Computed values

Formula  Space group  System  Theory  Remark  Result
ScCoSi(101) surface  No. 62  -  DFT (r2SCAN)  on (101), with the saddle 0.49 eV below the gas  barrier to splitting gaseous NH3 in r2SCAN 0.00 eV
LiCuMnO4  Imma  (110) surface  DFT (r2SCAN)  on (110), with the saddle 0.47 eV below the gas  barrier to splitting gaseous NH3 in r2SCAN 0.00 eV
Sr2Zn5Si3  P4mm  (101) surface  DFT (r2SCAN)  on the second side of (101), N next to Sr, H to Si and Sr  barrier to splitting gaseous NH3 in r2SCAN 0.10 eV; barrier to splitting adsorbed NH3 in r2SCAN 0.91 eV; transition-state energy for splitting NH3 in r2SCAN 0.097 eV
Li2LaGe2(112) surface  No. 139  -  DFT (r2SCAN)  on (112), with the saddle 0.19 eV below the gas  barrier to splitting gaseous NH3 in r2SCAN 0.00 eV
ZrInAl  I41/amd  (116) surface  DFT (r2SCAN)  on (116), N next to Zr, H to Al and Zr  barrier to splitting gaseous NH3 in r2SCAN 0.03 eV; barrier to splitting adsorbed NH3 in r2SCAN 1.17 eV; transition-state energy for splitting NH3 in r2SCAN 0.031 eV; energy of NH3's fragments side by side in r2SCAN -1.35 eV
Tm2V3Ge4(100) surface  No. 14  -  DFT (r2SCAN)  on (100), with the saddle 0.35 eV below the gas  barrier to splitting gaseous NH3 in r2SCAN 0.00 eV
ScCoC2(111) surface  No. 129  -  DFT (r2SCAN)  on (111), with the saddle 0.17 eV below the gas  barrier to splitting gaseous NH3 in r2SCAN 0.00 eV
ThFeCo4(10-10) surface  No. 187  -  DFT (r2SCAN)  on the ThCo side of (10−10), with the saddle 0.27 eV below the gas  barrier to splitting gaseous NH3 in r2SCAN 0.00 eV
ScCoSn(101) surface  No. 62  -  DFT (r2SCAN)  on (101), with the saddle 0.48 eV below the gas  barrier to splitting gaseous NH3 in r2SCAN 0.00 eV
Sc6As2S(310) surface  No. 12  -  DFT (r2SCAN)  on (310), with the saddle 0.26 eV below the gas  barrier to splitting gaseous NH3 in r2SCAN 0.00 eV
Heusler Co2FeGe(110) surface  No. 225  -  DFT (r2SCAN)  on (110), N next to Co and Fe, H to Co  barrier to splitting gaseous NH3 in r2SCAN 0.23 eV; barrier to splitting adsorbed NH3 in r2SCAN 0.99 eV; transition-state energy for splitting NH3 in r2SCAN 0.226 eV
Mo12NiSi3  Pmmm  (212) surface  DFT (r2SCAN)  on (212), with the saddle 0.64 eV below the gas  barrier to splitting gaseous NH3 in r2SCAN 0.00 eV